Simulation summary

| compound | space group | functional | remark | result |
|---|---|---|---|---|
| ordered CdTe₀.₂₅Se₀.₇₅ | P4̄3m | r2SCAN+rVV10 | - | maximum phonon wavenumber 198 cm-1; highest zone-center longitudinal optical phonon frequency 198 cm-1; centroid of the phonon DOS 117 cm-1; Debye temperature θD from the average phonon frequency 225 K; largest gap in the phonon spectrum 10 cm-1; phonon zero-point energy EZP 21.8 meV atom⁻¹ |
| CaSb4Te7 | P-3m1 | r2SCAN+rVV10 | - | maximum phonon wavenumber 228 cm-1; highest zone-center longitudinal optical phonon frequency 228 cm-1; centroid of the phonon DOS 96 cm-1; Debye temperature θD from the average phonon frequency 185 K; largest gap in the phonon spectrum 0 cm-1; phonon zero-point energy EZP 17.9 meV atom⁻¹ |
| Rb₂CaMnF₆ | Fm3̄m | r2SCAN+U | - | maximum phonon wavenumber 499 cm-1; centroid of the phonon DOS 194 cm-1; Debye temperature θD from the average phonon frequency 373 K; largest gap in the phonon spectrum 19 cm-1; phonon zero-point energy EZP 36.1 meV atom⁻¹; specific heat at constant volume at 298 K 0.597 J/(g K) |
| rock-salt yttrium arsenide | - | r2SCAN | - | maximum phonon wavenumber 216 cm-1; centroid of the phonon DOS 152 cm-1; Debye temperature θD from the average phonon frequency 292 K; largest gap in the phonon spectrum 0 cm-1; phonon zero-point energy EZP 28.3 meV atom⁻¹; specific heat at constant volume at 298 K 0.290 J/(g K) |
| Ba₃Sr₃NbO₈ | R3̄m | r2SCAN | may be too low, without LO-TO splitting | maximum phonon wavenumber 631 cm-1 |
| Ti₃TaN₄ | Pm3̄m | r2SCAN | - | maximum phonon wavenumber 651 cm-1; centroid of the phonon DOS 362 cm-1; Debye temperature θD from the average phonon frequency 695 K; largest gap in the phonon spectrum 218 cm-1; phonon zero-point energy EZP 67.4 meV atom⁻¹; specific heat at constant volume at 298 K 0.398 J/(g K) |
| CrB₆H₁₆ | P1̄ | r2SCAN+rVV10 | - | maximum phonon wavenumber 2640 cm-1; highest zone-center longitudinal optical phonon frequency 2636 cm-1; centroid of the phonon DOS 1111 cm-1; Debye temperature θD from the average phonon frequency 2130 K; largest gap in the phonon spectrum 669 cm-1; phonon zero-point energy EZP 206.5 meV atom⁻¹ |
| trigonal cesium antimony chloride | P3̄m1 | r2SCAN+rVV10 | - | maximum phonon wavenumber 300 cm-1; centroid of the phonon DOS 109 cm-1; Debye temperature θD from the average phonon frequency 210 K; largest gap in the phonon spectrum 17 cm-1; phonon zero-point energy EZP 20.4 meV atom⁻¹; specific heat at constant volume at 298 K 0.351 J/(g K) |
| Ca₂Cr₃O₈ | P1̄ | r2SCAN+U | - | maximum phonon wavenumber 741 cm-1; highest zone-center longitudinal optical phonon frequency 729 cm-1; centroid of the phonon DOS 387 cm-1; Debye temperature θD from the average phonon frequency 742 K; largest gap in the phonon spectrum 7 cm-1; phonon zero-point energy EZP 71.9 meV atom⁻¹ |
| Cs₂SiAs₂ | Ibam | r2SCAN+rVV10 | - | maximum phonon wavenumber 412 cm-1 |
| ordered Cd₀.₇₅Zn₀.₂₅Se | P4̄3m | r2SCAN+rVV10 | - | maximum phonon wavenumber 221 cm-1; highest zone-center longitudinal optical phonon frequency 221 cm-1; centroid of the phonon DOS 131 cm-1; Debye temperature θD from the average phonon frequency 252 K; largest gap in the phonon spectrum 13 cm-1; phonon zero-point energy EZP 24.4 meV atom⁻¹ |
| CaLaAlO₄ | I4mm | r2SCAN | - | maximum phonon wavenumber 795 cm-1; highest zone-center longitudinal optical phonon frequency 778 cm-1; centroid of the phonon DOS 344 cm-1; Debye temperature θD from the average phonon frequency 660 K; largest gap in the phonon spectrum 0 cm-1; phonon zero-point energy EZP 64.0 meV atom⁻¹ |